The (10-10) surface of Sc3FeGa3Sn2 (space group P-62m) (12.0 Å film) was studied in r2SCAN+rVV10, where its N(E) within ~0.2 eV of E_F equals 0.489 states/eV per atom.
a (110)-oriented cubic TaRuCoZn surface (space group F-43m) (film 16.9 angstroms in thickness) was studied in HSE06 hybrid DFT, where its calculated VBM–CBM gap equals 0.00 eV.
Within r2SCAN meta-GGA, a (110)-oriented tetragonal CoPdZn2 surface (space group P4/mmm) (film 6.2 angstroms in thickness) is found to have a workfunction of 4.64 eV.
Within DFT (PBEsol), a neutral Co vacancy (site 3 of 3) in FeCo5Ni12 (space group Cmmm) (36-atom cell, from the pure elements) is found to have a formation enthalpy of 1.80 eV.
Within SOGGA, SnGe3Si10 (space group R3m) is found to have a N(E) within ~0.4 eV of E_F of 0.104 states/eV per atom.
cubic CdZrF6 (space group Fm-3m) was studied in vdW-DF, where its calculated maximum bandgap in the neighbourhood of the Fermi energy equals 6.157 eV and its calculated occupied-unoccupied gap equals 6.157 eV.
Within r2SCAN+D3(BJ)-ATM, a (110)-oriented tetragonal AgCu9 surface (space group P4/mmm) (film 7.3 angstroms in thickness) is found to have a workfunction of 4.57 eV.
trigonal Ac2SeTeH2 (space group P-3m1) was studied in DFT (PBEsol), where its calculated VBM–CBM gap equals 1.97 eV.
a (11-20)-oriented trigonal TaWN surface (space group P3m1) (film 7.6 angstroms in thickness) was studied in vdW-DF, where its calculated VBM–CBM gap equals 0.00 eV.
The (10-10) surface of Y3Sb2S (space group P-3m1) (14.4 Å film) was studied in HSE03 (remark: doubtful), where its N(E) within ~0.2 eV of E_F equals 0.379 states/eV per atom.
trigonal TaTi2C3 (space group P-3m1) was studied in HSE06 hybrid DFT, where its N(E) within ~0.2 eV of E_F equals 0.198 states/eV per atom.
Within HSE06 hybrid DFT, CaOF (space group C2/m) is found to have a cell length a of 6.430 angstrom, a b-axis lattice constant of 3.926 angstrom, a length of lattice vector c of 6.331 angstrom and an angle between the a and c axes of the conventional cell of 97.94 deg.